Simulation summary

HSE06 gives Ba3SrZr2Re2O12 in Pn-3m a calculated VBM–CBM gap of 1.44 eV.
PBEsol+DMFT at 600 K with a fixed double counting predicts that CoPd6Te in Fm-3m (double counting: fixed, bands: pbesol, kelvin: 600) has a share of the density of states projected onto magnetic ions at the poorer gap edge in dynamical mean-field theory (0 if there is no gap or a wide band sets it) of 0.00 %.
r2SCAN predicts that La2PtO5 in C2/c has a mean atomic volume of 13.8 Å³/atom.
r2SCAN gives Sr4CaTi4VN10 in P2_1/m a total magnetic moment per atom of 0.00 Bohr magnetons per atom.
r2SCAN+U predicts that Mn2IrO6 in C2/m has a ρ of 7.12 g/cm3 and a signed distance to the hull of all other phases (positive above) of 40 meV/atom.
r2SCAN predicts that Ag2CdO4 in I4_1/a (gap: HSE06, wavelength: 589, thickness: 500) has a calculated Kane energy EP of the lowest direct interband transition of 0.00 eV.
r2SCAN+U gives MnGa3O6 in C2/c a site magnetic moment (max.) of 3.89 Bohr magnetons, a magnetisation μ0M of 0.00 T and an energy advantage of parallel spin alignment over the best alternative arrangement of -4 meV per magnetic atom.
r2SCAN predicts that KBa2RuNb2O9 in P2/m has a total magnetic moment per atom of 0.00 Bohr magnetons per atom.
r2SCAN gives Sr2FeAuS4 in Pmm2 a ρ of 4.48 g/cm3, a signed distance to the hull of all other phases (positive above) of 49 meV/atom and an atomization energy per atom of 4.32 eV per atom.
r2SCAN+U+rVV10 gives Sn2VO6 in Pnma a formation enthalpy of -2.12 eV per atom.
r2SCAN gives Al2SiO5 in C2/m a total magnetic moment per atom of 0.00 Bohr magnetons per atom.
r2SCAN+rVV10 gives MgAl2SnSb4 in I-42m a total magnetic moment per atom of 0.00 Bohr magnetons per atom.